{"formula": "clean Si(001)-2×1 with a single P atom immediately beneath the site", "case": "reaction SiH2Cl2(g) → SiHCl2* + H* (dissociative adsorption) at the two atoms of one dimer (bare Si and bare Si), 2.36 nm² cell", "xc": "r²SCAN+rVV10", "ZPE shift of the forward reaction barrier, from the adsorbed state [eV]": -0.01, "difference in zero-point energy between the transition state and the separated reactants [eV]": -0.01, "change in the pre-reaction adsorption energy on including ZPE [eV]": 0.00, "ZPE contribution to the overall reaction energy, from the separated reactants to the product [eV]": 0.03}
{"formula": "amorphous SiO2 surface with an OH density of 4.1 nm⁻²", "case": "etch step (*O)2SiF2 + HCl(g) → (*O)SiClF2 + *OH (HCl breaking the Si-O back bond; once the site has reacted with 1 HF), at a site where one Si atom starts bonded to F at 1.57, F at 1.57, O at 1.61, O at 1.61 Å, 1.45 nm² cell", "xc": "transition-state theory on r²SCAN+rVV10", "remark": "this method missed its lab check on barriers; one patch of a glass that a learned potential made; one site of one small amorphous model; the surface is metastable, as it has a lower form", "log10 of the gas-surface reaction rate per open site in s⁻¹ at 1 Torr and 25 °C, gas phase as the initial state": -14.1, "log10 of the gas-surface reaction rate per open site in s⁻¹ at 1 Torr and 250 °C, gas phase as the initial state": -7.3, "log10 of the gas-surface reaction rate per open site in s⁻¹ at 1 Torr and 600 °C, gas phase as the initial state": -3.7, "log10(k/s⁻¹) from the adsorbed state at 25 °C": -12.1, "log10(k/s⁻¹) from the adsorbed state at 250 °C": -1.8, "log10(k/s⁻¹) from the adsorbed state at 600 °C": 3.6}
{"formula": "interstitial hydrogen in amorphous indium gallium zinc oxide (In:Ga:Zn = 2:2:1)", "case": "168-atom sample no. 5, Fermi level at the conduction band minimum, against ½H2", "xc": "DD-PBE0", "remark": "a learned potential made the glass; not checked against measurements", "defect formation energy at the lowest-energy site, q = +1 [eV]": -0.91, "most-stable-site formation energy (charge -1, only hydridic H counted at -1) [eV]": 0.02}
{"formula": "adsorbed BO on Al-terminated Al3Ta(110)", "xc": "RPBE//rev-vdW-DF2", "remark": "the same calculation in rev-vdW-DF2 missed its lab check", "energy of formation from BH3(g), H2O(g) and H2(g) [eV]": -1.30}